LuAlSi (Cmcm)
functional: HSE06
N(E) within ~0.4 eV of E_F: 0.238 states/eV per atom